| compound | space group | theory | result |
|---|---|---|---|
| AgMg2GaS4 | I-42m | hybrid DFT (HSE06) | calculated least direct gap 3.34 eV |
| Sr2FeAl3O8 | P21 | DFT (r2SCAN) | calculated least direct gap 2.80 eV; calculated band gap with spin-orbit coupling 2.79 eV |
| CrO(PO4) | P4/n | r2SCAN+U+rVV10 | calculated least direct gap 1.85 eV |
| antifluorite K2O | - | hybrid DFT (HSE06) | calculated least direct gap 3.77 eV |